DFT results

Crystal; Case; Method; Remark; Result
Ge(001) with an overlayer of SiO2; "Si atom (bonded to 1 H at 1.48 Å, 2 O at 1.60 to 1.63 Å and 1 Ge at 2.38 Å; 1.1 Å into the amorphous SiO2 from the interface) in a stack"; r2SCAN ΔSCF on HSE06 geometries; "atoms' shifts narrowly missed their lab check; one small model of the interface; the frozen core made Si's shifts 12% too large in test molecules"; ΔBE(Si 2p) vs. the amorphous SiO2 interior mean -1.86 eV
F adatom on Si-terminated IrSi(011) (b < a < c setting); -; rev-vdW-DF2; -; "ΔZPVE on adsorption 0.06 eV; sum of net atomic Bader charges over the adsorbate -0.86 e; change in work function due to adsorption of one adsorbate per 1.57 nm² 0.23 eV; highest-frequency harmonic mode of the adsorbate 627 cm^-1"
gaseous RuOCl3; name: trichlorooxoruthenium; ωB97M-V without VV10//ωB97X-D3(BJ); not checked against measurements; static isotropic electronic polarizability α_iso 13.1 Å³
hydroxylated α-Al2O3(0001) surface with 15.3 bridging OH groups per nm²; "gain peak (mostly the O-H stretch of weakly hydrogen-bonded OH bonded to two Al; the higher in wavenumber of 2 such) in the infrared difference spectrum (after less before, reacting groups only, field normal to the surface, 20 cm-1 line width) of the step O-H* + SiMe2(NMe2)2 → O-SiMe2(NMe2)* + HNMe2, 1.4 nm² supercell"; r2SCAN+rVV10; "such values missed their lab check in r2SCAN+rVV10; the product may have lower forms"; harmonic vibrational wavenumber ν̃ 3893 cm^-1
cation-deficient rocksalt Al0.75Sc0.25N with 18.8% Si and 6.25% compensating vacancies on the cation sublattice; fully relaxed, single Al24Sc12Si9N48 SQS; HSE06 on r2SCAN+rVV10 geometries; not checked against measurements; "VBM relative to wurtzite, aligned at the anions 0.46 eV; ΔEc relative to wurtzite (anion-aligned) -0.93 eV"
[Co(C2H6O2)(H2O)4]²⁺ in aqueous solution; "octahedral, quartet, ligand bound by 2 alcohol OH, protonated at coordinated alcohol O ×2; ligand, in any protonation state: ethylene glycol"; B3LYP-D4/C-PCM with 12 explicit outer waters; a structure keeps a stray imaginary mode; "mean bond length from Co to the ligand's alcohol OH 2.155 Å; mean Co–O(H2O) bond length 2.131 Å; number of hydrogen bonds accepted from the solute by outer-shell water molecules 10; number of HOH···solute hydrogen bonds from the outer waters 5"
H interstitial in amorphous In-Ga-Zn-O (In:Ga:Zn = 1:2:1); -; HSE06; "a learned potential made the glass; not checked against measurements; the RPA puts such levels lower in energy"; site-to-site standard deviation of the charge transition level ε(+1/-1) with the -1 state restricted to the hydride 0.25 eV
gaseous MnO2⁺; triplet, cation of: manganese dioxide; ωB97X-D3(BJ); a ground state's spin is unsure; zero point energy (ZPE) 0.164 eV